Calculated properties

formula, symmetry, functional, absorption of a small sphere in water (400 to 700 nm) [μm²/μm³], absorption of a small sphere in water (700 to 1350 nm) [μm²/μm³]
Fe2AlB2 MAB phase, -, r²SCAN, 12, 4.4
Cs2HgCl, #63, r²SCAN+rVV10, 12, 24
BaPd2Zn5, Immm, r²SCAN, 25, 3.0
Ca3Zn3Al, #12, r²SCAN, 30, 4.7
RhIrGa2, #123, r²SCAN, 15, 6.8
YScPt2, #38, r²SCAN, 16, 8.0
Y2Ni3, #43, r²SCAN, 16, 4.8
AgCd2GaO4, #121, r²SCAN, 7.0, 3.6
NaCdBi, P63mc, r²SCAN+rVV10, 11, 2.1
LaMgPd4, #216, r²SCAN, 19, 5.1
NbRu2Au, #123, r²SCAN, 6.7, 2.6
HfCoNiPt, Pmmm, r²SCAN, 7.8, 2.5
Y3Ni5Si, Imma, r²SCAN, 18, 5.5
SrIrIn6, #123, r²SCAN, 14, 6.6
Co4ZnAl5, #123, r²SCAN, 16, 5.2
Mg3Pt2Ge3, #63, r²SCAN, 16, 6.1
La2Sc2Ga2O, #139, r²SCAN, 19, 6.0
Ti2WAu, P4/mmm, r²SCAN, 12, 4.9
Sr2CaPd3Sb4, #115, r²SCAN+rVV10, 18, 11
Ca2RuIrGe2, #72, r²SCAN, 17, 4.1
EuCoOSe, #186, r²SCAN, 6.9, 11
Mg5AgAu6, Immm, r²SCAN, 9.6, 2.2
Hf2NbVGe2, #71, r²SCAN, 14, 4.7
HfZn, #63, r²SCAN, 21, 7.2